* Hg3Zn5S3Se5 (P3m1, trigonal), Hg-site Ag (Ag_Hg) (next to 4 S), site fraction 1/9: r²SCAN cell length a 4.036 Å, c-axis length 26.91 Å, average nearest-neighbor distance at the 4-coordinate dopant site 2.503 Å, per-atom volume change ΔV/V_0 -0.647 %
* (1 1 0) Rb2NaRhF6 surface (Fm-3m, cubic), 9.0 Å thick film: PBEsol specific surface energy 0.45 J/m2
* A15 Cr, substitutional Lu dopant (Lu_Cr) (14-fold site), 3.12% Lu doping: r²SCAN cell length a 4.552 Å, average nearest-neighbor distance at the 14-coordinate dopant site 2.726 Å, per-atom volume change ΔV/V_0 2.874 %
* Ga5AlPSb5 (P1, triclinic), neutral vacant Sb site (Vac_Sb) (site 3 of 5), simulation box of 24 atoms: PBEsol calculated HOMO-LUMO gap 0.000 eV
* Ti2Pd5 (C2/c, monoclinic): PBEsol Debye temperature Θ_D from the average sound velocity 325.2 K
* Nb4Mo3Rh (Pmmm, orthorhombic), Nb-site Hf (Hf_Nb) (next to 4 Mo and 4 Rh), site fraction 1/16: r²SCAN cell length a 3.224 Å, lattice parameter b 4.538 Å, c-axis length 9.060 Å, average nearest-neighbor distance at the 8-coordinate dopant site 2.785 Å, per-atom volume change ΔV/V_0 0.451 %
* Ir3PtNi4Si8 (Pm), neutral Ni interstitial, 32-atom cell, from the pure elements: OFR2 (remark: doubtful: it includes the strain energy of another functional's geometry) ΔE_f 0.26 eV
* LaAuO3 (P21/m), (100) surface, 7.6 Å film: PBEsol ionization potential (IP) 4.22 eV
* YPd3Au4 (Immm), (010) surface, 10.3 Å film: HSE06 D(E) averaged from about 0.2 eV below to about 0.2 eV above E_F 0.277 states/eV per atom
* Na2CdTiO4 (I-4), Pb substituting for Na (site 2 of 2), 10% Pb: r²SCAN cell length a 5.133 Å, c-axis length 9.281 Å, average nearest-neighbor distance at the 4-coordinate dopant site 2.522 Å, per-atom volume change ΔV/V_0 2.028 %
* Y2TeS (P63/mmc, hexagonal), neutral vacant S site (Vac_S), simulation box of 32 atoms: HSE06 D(E) averaged from about 0.4 eV below to about 0.4 eV above E_F 0.358 states/eV per atom
* HfZrRuRh (F-43m, cubic), neutral vacant Hf site (Vac_Hf), pure-element reservoirs, 32-atom supercell: PET-OMAD-S (machine-learned potential) ΔE_f 2.36 eV
* Hf3Ti2VN6 (P3m1, trigonal), neutral vacant N site (Va_N) (site 4 of 6), pure-element reservoirs, 48-atom supercell: r²SCAN+rVV10 (remark: doubtful: it includes the strain energy of another functional's geometry) ΔE_f 2.65 eV
* monoclinic LaTaO4: optB88-vdW calculated largest E_g near the Fermi energy 3.486 eV, calculated HOMO-LUMO gap 3.486 eV
* PbCd3S4 (Cm, monoclinic), S-site N (N_S) (next to 3 Cd), site fraction 1/16: r²SCAN substitution energy E_sub 3.34 eV
* LaTe2S, neutral vacant La site (Vac_La) in a sheet, simulation box of 32 atoms: r²SCAN D(E) averaged from about 0.4 eV below to about 0.4 eV above E_F 0.319 states/eV per atom
* fluorite-type AuAl2, Al-site Cu (Cu_Al), site fraction 1/32: PBEsol (remark: doubtful) D(E) averaged from about 0.4 eV below to about 0.4 eV above E_F 0.346 states/eV per atom
* Hg3Zn5FeSe9 (Cm, monoclinic), pair in the close arrangement: PBEsol (remark: doubtful) pair interaction energy E_int (negative values indicate attraction) 0.131 eV
* Ta5Co (Cmmm, orthorhombic): r²SCAN volume 16.7 Å³ per atom
* AgCrP2S6 (P2/c, monoclinic), ultrathin sheet, 1-layer: LDA (remark: not the ground state) magnetic moment 0.30 μ_B/atom
* Si4Se3S (C2, monoclinic): LDA (remark: doubtful: it relaxed to a cell whose proportions differ from the given one's by over 8%) volume 24.0 Å³ per atom
* Li3VOF5 (P1, triclinic), neutral vacant Li site (Va_Li) (site 2 of 3), pure-element reservoirs, 30-atom supercell: HSE06 (remark: doubtful: it includes the strain energy of another functional's geometry) ΔE_f 5.18 eV
* ilmenite-type ZnTiO3 (R-3, rhombohedral), Ti-site Ir (Ir_Ti), 12.5% Ir doping: r²SCAN total spin moment per cell 1 Bohr magnetons, highest spin magnetic moment among all atomic sites 0.540 Bohr magnetons
* Ir5Au (P2/m, monoclinic): vdW-DF-C09 calculated VBM–CBM gap 0.00 eV
* Zr4Zn2In5 (P2/m): HSE12s D(E) averaged from about 0.4 eV below to about 0.4 eV above E_F 0.319 states/eV per atom
* NaYP2O7 (P21, monoclinic), P-site Sb (Sb_P) (site 1 of 2), site fraction 1/8: OFR2 calculated largest E_g near the Fermi energy 3.787 eV, calculated HOMO-LUMO gap 3.787 eV
* MnNi3Se6 (R-3, rhombohedral): PBEsol volume 16.7 Å³ per atom
* Sn2SeTe (I41/amd, tetragonal): PBEsol volume 28.6 Å³ per atom
* MnFePd3Ni3 (P4mm, tetragonal), Mn-site Cu (Cu_Mn), site fraction 1/4: PBEsol D(E) averaged from about 0.4 eV below to about 0.4 eV above E_F 0.824 states/eV per atom, spin polarization ratio near the Fermi energy -30.27 %, total spin moment per cell 33.88 Bohr magnetons, highest spin magnetic moment among all atomic sites 3.677 Bohr magnetons
* Ba2LuInO5 (Cm, monoclinic): SevenNet-l3i5+D3(BJ) (machine-learned potential) bulk modulus B_0 75 GPa
* rhombohedral LaGaO3: r²SCAN cell length a 5.531 Å, c-axis length 13.35 Å, calculated density 7.229 g cm⁻³, mean nearest-neighbor separation 2.066 Å, average distance d_avg from Ga to the 6 nearest atoms 1.975 Å; vs measured: a = 5.543, c = 13.437 Å (trigonal); LaGaO3 (perovskite, Pnma): density = 7.208 g/cm³ (from unit-cell volume)
* HMnCl3 (P-1, triclinic), ultrathin sheet, 1-layer: rVV10 (remark: not the ground state) formation enthalpy -0.92 eV/atom